{"formula": "amorphous indium gallium zinc oxide with an atomic ratio of In:Ga:Zn = 2:1:1", "case": "Ga atom (neighbours O at 1.82, 1.84 and 1.90 Å; H at 1.60 Å; nearest metal Ga at 3.06 Å; 1.6 Å from the defect) at an O vacancy holding one H (charge -1; as H on metal; the missing O was bonded to 2 In and 1 Ga; nearest metals In at 2.0 Å, In at 2.1 Å, Ga at 2.1 Å, Zn at 2.7 Å and Zn at 3.2 Å)", "xc": "HSE06 on r2SCAN geometries", "remark": "such values missed their lab check; a learned potential made the glass; it may ionize in a larger cell; metals trap two of the electrons, and in HSE06 such forms are almost never as stable as charge +1", "⁷¹Ga quadrupolar coupling constant C_Q [MHz]": -16.8, "EFG asymmetry parameter η": 0.81}
{"formula": "reaction Mo(CH2CHCH2)Cp(CO)2* → Mo(CH2CCH2)Cp(CO)2* + H* on Mo(321) precovered with 10.8 O per nm²", "case": "in-plane cell area 1.67 nm²", "xc": "harmonic transition-state theory on rev-vdW-DF2", "remark": "this method missed its lab check on clean surfaces' barriers; an adsorbed state may be short-lived; it may split as it lands; may be too fast, as any rise to the separated fragments isn't counted", "log10 of the forward rate constant in s⁻¹ at 200 °C": 0.7, "log10 of the forward rate constant in s⁻¹ at 300 °C": 2.8, "log10 of the forward rate constant in s⁻¹ at 400 °C": 4.2}